Calculated properties

We ran r2SCAN+rVV10 on a gain peak (mostly the bend of NH bonded to N and Ru) in the infrared difference spectrum (after less before, reacting groups only, field normal to the surface, 20 cm-1 line width) of the step O-Ru(EtCp)* + N2H4 → O-Ru(NHNH2)* + EtCpH (earlier: Ru(EtCp)(dmpd) binds at O-H and loses dmpd as Hdmpd; dmpd = 2,4-dimethylpentadienyl) on α-cristobalite SiO2(101) surface with 4.9 single silanol groups per nm² (slab model with a cell area of 1.6 nm²) (remark: such values missed their lab check in r2SCAN+rVV10; the product may have lower forms) and found that its band position (harmonic approximation) is 1401 cm-1.